When CdClHgP [Pmm2] is calculated with PBE, the longest Hg bond length in the first coordination shell is 2.442 Å.
We ran r²SCAN on CdHg2Zn2S5 (cadmium mercury zinc sulfide) [Imm2] and found that its longest Hg bond length in the first coordination shell is 2.565 Å.
When NiAg2Hg intermetallic [C2/m] (biaxial ε∥ = +0.8%, (100) plane) is calculated with PBE, the longest Hg bond length in the first coordination shell is 3.008 Å and the (100) out-of-plane strain is -1.015 %.
When BrHgP [Cm] (biaxial ε∥ = +0.75%, (001) plane) is calculated with PBE+D3(BJ), the longest Hg bond length in the first coordination shell is 2.570 Å and the (001) out-of-plane strain is -0.291 %.
When Cd2Hg2SSeTe2 [Pmm2] (biaxial ε∥ = +0.5%, (001) plane) is calculated with LDA, the longest Hg bond length in the first coordination shell is 2.773 Å and the (001) out-of-plane strain is -0.741 %.
We ran PBE on Pb6HgZnSe8 (lead mercury zinc selenide) [P2/m] (biaxial ε∥ = -1.2%, (001) plane) and found that its longest Hg bond length in the first coordination shell is 2.547 Å and its (001) out-of-plane strain is 0.735 %.
We ran r²SCAN on CdHg2ZnTe4 (cadmium mercury zinc telluride) [Pmm2] (uniaxially strained by -1.2% along [001]) and found that its longest Hg bond length in the first coordination shell is 2.841 Å and its average transverse strain is 0.461 %.
When MgCd2HgSe4 (magnesium cadmium mercury selenide) [Pmm2] (uniaxially strained by -3% along [010]) is calculated with PBE, the longest Hg bond length in the first coordination shell is 2.703 Å and the average transverse strain is 1.000 %.
We ran PBEsol on MgCd2HgTe4 [Pm] (-2.25% uniaxial strain along [010]) and found that its longest Hg bond length in the first coordination shell is 2.823 Å and its average transverse strain is 0.770 %.
When HgZn3Se2Te2 [Pmm2] (-0.5% biaxial strain in the (001) plane) is calculated with r²SCAN, the longest Hg bond length in the first coordination shell is 2.796 Å and the (001) out-of-plane strain is 0.599 %.
When Cd3Hg2S2Te3 [Cm] (+1.5% biaxial strain in the (001) plane) is calculated with LDA, the longest Hg bond length in the first coordination shell is 2.793 Å and the (001) out-of-plane strain is -2.118 %.
When CsYHgSe3 (cesium yttrium mercury selenide) [Cmcm] (biaxial ε∥ = +1%, (001) plane) is calculated with r²SCAN, the longest Hg bond length in the first coordination shell is 2.761 Å and the (001) out-of-plane strain is -0.276 %.